[LAK on r2SCAN geometries] reduced-density amorphous InGaZnO4 (ρ = 4.75 g cm⁻³), O atom (bonded to 3 In and 1 Zn; 3.98 Å from the defect) at an O vacancy holding two H (charge 0; as two H on metals; the missing O was bonded to 2 In and 1 Ga; nearest metals Ga at 1.7 Å, In at 2.0 Å, In at 2.4 Å, Ga at 3.3 Å and Zn at 3.8 Å) (remark: such values missed their lab check; a learned potential made the glass): nuclear quadrupole coupling constant C_Q of ¹⁷O = 0.81 MHz